Computed values

## bare (0001)-oriented titanium surface, surface Ti atom (bonded to H and 9 Ti; 0.1 Å below the adsorbate-free surface's top heavy atom) beside reacted iPrOH (split into C3H7O (on Ti) and H (on Ti)), adsorbed at an areal density of 0.84/nm²
r²SCAN on r²SCAN+rVV10 geometries results
remark: other products may be lower
ground-state QTAIM charge of Ti: 0.10 e
Ti Bader charge (core-hole state, incl. hole charge): -0.54 e

## bare monoclinic HfO2(001), Ti atom (bonded to 4 Cl, and to O of the surface) of intact adsorbed TiCl4, coverage 0.95 per nm²
r²SCAN on r²SCAN+rVV10 geometries results
remark: the surface is metastable, as it has a lower form; at best metastable, as a reacted form is lower; less sure, as electrons probably drifted into a level that the hole pulls down
Ti Bader charge (core-hole state, incl. hole charge): 1.79 e
increase in the adsorbate's Bader electron population with the core hole (an overestimate of the charge transfer): 0.55